crystal	space group	theory	result
tetragonal YCo4B4	P4_2/n	r²SCAN	ρ_calc 6.79 g/cm3; cohesive energy (E_coh) 5.75 eV atom⁻¹; DOS at EF 0.296 per eV per atom
Ag2NiF6	I-4	r2SCAN+U	ρ_calc 5.21 g/cm3; decomposition energy (negative if stable) 109 meV/atom
ThSn2O4	I4/mmm	r²SCAN	ρ_calc 7.50 g/cm3; decomposition energy (negative if stable) 72 meV/atom; cohesive energy (E_coh) 5.93 eV atom⁻¹
monoclinic Cu2Mg3Ni2O8	C2/m	r²SCAN	ρ_calc 5.14 g/cm3; decomposition energy (negative if stable) 37 meV/atom; cohesive energy (E_coh) 4.73 eV atom⁻¹; DOS at EF 0.15 per eV per atom